| Crystal | Space group | Case | Functional | Result |
|---|---|---|---|---|
| GST124 | - | two-dimensional structure | GGA-PBEsol | a 4.192 Å; mean distance to the closest neighbouring atom 2.951 Å; vertical height h between the lowest and highest atoms 10.93 Å; minimum first-shell distance around Ge 2.798 Å; maximum distance from Ge to its first-shell neighbors 2.798 Å |
| K3MnCo2F9 | P63/mmc | - | PBE+U | a 5.962 Å; c-axis length 14.82 Å |
| ZrTiNi2 | Pm | - | GGA-PBEsol | a 3.095 Å; b lattice parameter 3.977 Å; c-axis length 5.020 Å; volumetric mass density 7.196 g cm⁻³; mean distance to the closest neighbouring atom 2.560 Å; conventional unit cell angle β 106.6 ° |
| GaGe2SbTe5 | P3m1 | +1.5% biaxial strain in the (0001) plane | rev-vdW-DF2 | a 4.258 Å; c-axis length 16.41 Å; volumetric mass density 6.281 g cm⁻³; mean distance to the closest neighbouring atom 2.942 Å; minimum first-shell distance around Ge 2.950 Å; maximum distance from Ge to its first-shell neighbors 3.009 Å |